Computed values

B2 iron rhodium, (110)-oriented surface, 8.5 Å thick by DFT (PBEsol) => density of states within about 0.2 eV of the Fermi level 0.859 states/eV per atom, spin polarisation near the Fermi level -62.89 %, largest spin moment on one atom 3.227 μB
MoW₂ (I4/mmm) by r2SCAN meta-GGA => density of states within about 0.2 eV of the Fermi level 0.463 states/eV per atom, mean Fermi velocity 7.618 10⁵ m/s
Hf2Ta3C5 (Immm), neutral Ta-on-Hf antisite, 30-atom cell, from the pure elements by DFT (PBEsol) => defect formation energy 0.69 eV
AsGaIn₂N₂ (C2), Si dopant on a N site (next to 2 Ga and 2 In), 1-in-10 replacement by r2SCAN meta-GGA => density of states within about 0.4 eV of the Fermi level 0.099 states/eV per atom